{"compound": "Cd2SnGeP4", "space_group": "I-4", "system": "P vacancy", "method": "HSE06 hybrid DFT", "(0/+) level relative to the valence band maximum [eV]": 0.60, "(0/+) level's depth below the conduction band minimum [eV]": 0.80, "(-/0) level relative to the valence band maximum [eV]": 0.87, "(-/0) level's depth below the conduction band minimum [eV]": 0.53}
{"compound": "C10H8AgClN2", "space_group": "#15", "method": "HSE06 hybrid DFT", "calculated electronic band gap of a single layer [eV]": 2.35}